Calculated properties

Li6S2HI in #5 | r²SCAN+D4 | m_e* 0.47 mₑ
RbScO2 in #194, -4.5% biaxial strain in (0001), no Poisson relaxation | PBE | m_e* 0.60 mₑ
magnesium fluoride in #180 | PBEsol | m_e* 0.69 mₑ
KLaTi2O6 in P4/mmm, +2.4% shear strain between [100] and [001] | PBEsol | m_e* 0.60 mₑ
HfZr3O8 in P-4m2, +1.6% uniaxial strain along [110] | GLLB-SC | m_e* 1.07 mₑ
Cu2ZnHfS4 in #82, uniaxial strain ε = +2% along [110] | PBE | m_e* 0.59 mₑ
BaCaZr2O6 in #38 | LDA | m_e* 0.76 mₑ
GaAl3P2As2 in Pm, +2.4% uniaxial strain along [001] | PBEsol (remark: doubtful) | m_e* 0.28 mₑ
LiAlSn2O6 in R3, +2.4% biaxial strain in the (0001) plane, other dimensions held | PBEsol | m_e* 0.28 mₑ
HfSi4C5 in #160 | rev-vdW-DF2 | m_e* 0.69 mₑ
MgCdSn2O6 in R3, +4.5% uniaxial strain along [0001], other dimensions held | PBEsol | m_e* 0.21 mₑ
MgZn5O6 in #156, +1% isotropic strain within the (0001) plane | PBE+D3 (remark: doubtful: the differences between the cells may be largely numerical noise or rounding) | m_e* 0.20 mₑ
GaPO4 in I-4, +1.2% uniaxial strain along [110] | LDA | m_e* 1.04 mₑ
Mg3CdO4 in Pm-3m, -1% biaxial strain in the (001) plane | GLLB-SC | m_e* 0.32 mₑ
Ga2PAs in #156, +4.5% biaxial strain in (0001), no Poisson relaxation | r2SCAN | m_e* 0.06 mₑ
CdCaO2 in #115 | r2SCAN | m_e* 0.33 mₑ
MgCdZnO3 in #156 | PBE | m_e* 0.19 mₑ
Sr3Hf2SnO9 in P4/mmm, +5.4% shear strain between [110] and [001] | RPBE | m_e* 0.42 mₑ
HfZrTi2O8 in #3, uniaxial strain ε = +1.5% along [010] | PBEsol | m_e* 1.95 mₑ
Al4N3P in #187 | r²SCAN+D3(BJ) | m_e* 0.26 mₑ
GeSSe in #7 | TPSS | m_e* 0.64 mₑ
TaVMoO8 in #8, 5 GPa | PBEsol | m_e* 1.09 mₑ
SrPbZr2O6 in #25, uniaxial strain ε = -1.2% along [010] | PBE (remark: doubtful) | m_e* 1.28 mₑ
In4GaAlP6 in Cm, +3% uniaxial strain along [100], other dimensions held | r2SCAN | m_e* 0.11 mₑ